{"compound": "non-crystalline AlN", "system": "reaction Al-N + H2 → Al-H + H-N of one molecule with one Al-N bond, at one 1.9 Å bond picked as typical, with the attacked Al bonded to 4 N, and the leaving N to 4 Al at angles of 112°, 116° and 121° to the bond, with the molecule beside it, before it reacts", "method": "r2SCAN+rVV10", "remark": "a learned potential made the glass", "Al–N distance (attacked atom to leaving atom) [Å]": 1.91, "distance of the molecule's attacking hydrogen atom from the attacked aluminum atom [Å]": 2.03, "distance between the molecule's attacking and transferred hydrogen atoms [Å]": 0.76, "distance of the transferred hydrogen atom from the leaving nitrogen atom [Å]": 2.60}